Simulation summary

According to r2SCAN meta-GGA, Al5GaP5As [P1] has a hole effective mass (harmonic mean over directions) of 0.325 m₀, a Hill shear modulus of 51.28 GPa, a polycrystalline Young's modulus (Hill) of 128.7 GPa, a mixing enthalpy with respect to C2 Ga6P5As and C2 Al6P5As of 3.262 meV/atom, an isotropic Poisson ratio (VRH) of 0.255 and a calculated Vickers hardness (empirical relation) of 7.744 GPa.
At the rev-vdW-DF2 level, RhMnSe4 [P-1] shows a net spin moment of 0.45 μ_B/atom.
According to r²SCAN+D3(BJ), a neutral Br monovacancy in Ga2Te2BrI [Cm] (cell size N_atoms = 36) has a total magnetic moment per cell of 1 μB and a maximum spin magnetic moment on a single atom of 0.272 μB.
According to r2SCAN meta-GGA, a neutral Co vacancy in MnCoPtZn [F-43m] (32-atom cell) has a D(E) averaged from about 0.4 eV below to about 0.4 eV above EF of 0.576 states/eV per atom, a degree of spin polarisation around EF of -33.54 %, a total magnetic moment per cell of 40.01 μB and a maximum spin magnetic moment on a single atom of 3.839 μB.